Computed values

rev-vdW-DF2 run on elementary step RuCl₂(CO)₂* + * → RuCl(CO)₂* + Cl* on Ru(0001) (remark: this method missed its lab check) finished: E_a from the adsorbed reactant = 0.11 eV
r2SCAN+rVV10//rev-vdW-DF2 run on decomposition of adsorbed CHCHCHCCCHO to adsorbed CHCCCHO and adsorbed C₂H₂ on the Mo(110) surface (remark: the same calculation in rev-vdW-DF2 missed its lab check) finished: E_a from the adsorbed reactant = 0.38 eV
optB88-vdW//rev-vdW-DF2 run on elementary step CH₄* + * → CH₃* + H* on tetragonal MoSi₂(112) with Si termination (remark: the same calculation in rev-vdW-DF2 missed its lab check) finished: E_a from the adsorbed reactant = 1.55 eV, TS energy vs. gas-phase reactant = 1.37 eV
optB88-vdW//rev-vdW-DF2 run on reaction Ir(C2H4)2(acac)* → Ir(C2H4)(acac)* + C2H4* on Ir(211), acac: acetylacetonate (remark: the same calculation in rev-vdW-DF2 missed its lab check; it probably has a faster way to split; DFT didn't follow the whole path) finished: E_a from the adsorbed reactant = 0.14 eV, TS energy vs. gas-phase reactant = -2.95 eV
optB88-vdW//rev-vdW-DF2 run on decomposition of adsorbed CHCNH to adsorbed CNH and adsorbed CH on the Rh(111) surface (remark: the same calculation in rev-vdW-DF2 missed its lab check) finished: E_a from the adsorbed reactant = 0.81 eV
RPBE//rev-vdW-DF2 run on dissociation step SiH₃OCH(CH₃)₂(a) → CH₃CH(CH₃)O(a) + SiH₃(a) on the Si-terminated C49-TiSi₂(021) slab (bulk cell with a < c < b) (remark: DFT didn't follow the whole path; the reactant is unbound in this method, so this means little) finished: E_a from the adsorbed reactant = 1.01 eV
rev-vdW-DF2 run on transformation of surface-bound Ti(NH₃)F into surface-bound Ti(NH₂)(HF) on the nitrogen/titanium-terminated (100) face of TiN (remark: this method missed its lab check; only an estimate, as no saddle converged; a reactant or product has no intact minimum) finished: E_a from the adsorbed reactant = 1.75 eV
RPBE//rev-vdW-DF2 run on surface reaction SiHF₂_ads → SiHF_ads + F_ads on NiSi(111), Ni/Si termination (remark: the saddle has no imaginary mode on a rigid slab) finished: E_a from the adsorbed reactant = 0.76 eV
RPBE//rev-vdW-DF2 run on Ni(CH₂CHCH)* → Ni* + CH₂CHCH* on the Al/Ni-terminated (110) surface of NiAl finished: E_a from the adsorbed reactant = 0.87 eV
optB88-vdW//rev-vdW-DF2 run on elementary step NH₂NH* + * → NHNH* + H* on Cu(111) (remark: the same calculation in rev-vdW-DF2 missed its lab check) finished: E_a from the adsorbed reactant = 1.53 eV
r2SCAN+rVV10//rev-vdW-DF2 run on the reaction SiCl3CH3* → SiCl2CH3* + Cl* on Si-terminated HfSi(210) (axes b < c < a) (remark: the same calculation in rev-vdW-DF2 missed its lab check) finished: E_a from the adsorbed reactant = 0.36 eV, TS energy vs. gas-phase reactant = -0.39 eV
optB88-vdW//rev-vdW-DF2 run on CCCCC(a) → CCC(a) + C2(a), θ-CuAl₂(001), Al termination (remark: the same calculation in rev-vdW-DF2 missed its lab check; the surface itself rearranges) finished: E_a from the adsorbed reactant = 1.39 eV
optB88-vdW//rev-vdW-DF2 run on reaction Al(CH3CH(CH3)O)* → Al* + CH3CH(CH3)O* on Al-terminated γ-TiAl(110) (remark: the same calculation in rev-vdW-DF2 missed its lab check; the saddle has no imaginary mode on a rigid slab) finished: E_a from the adsorbed reactant = 0.72 eV
r2SCAN+rVV10//rev-vdW-DF2 run on Al(Me-amd)(CH₃)* → Al(Me-amd)* + CH₃* on the Al/Co-terminated CoAl(110) surface, Me-amd: N,N'-dimethylacetamidinate (remark: the same calculation in rev-vdW-DF2 missed its lab check; the slab's lower magnetic state isn't used) finished: E_a from the adsorbed reactant = 0.14 eV
rev-vdW-DF2 run on dissociation of adsorbed Al(CH₃)₃ into adsorbed Al(CH₃)₂ and CH₃ on the Al-terminated Al₃Ta(110) surface (remark: this method missed its lab check; the saddle is mainly another motion than the bond's breaking) finished: E_a from the adsorbed reactant = 0.31 eV, TS energy vs. gas-phase reactant = -0.87 eV
RPBE//rev-vdW-DF2 run on reaction cyclo[CH(Si)CHCHCHCH]* → (Cp)* + Si* on Si-terminated NbSi2(10-12) (remark: the barrier may be too low, as DFT didn't follow the whole path) finished: E_a from the adsorbed reactant = 1.11 eV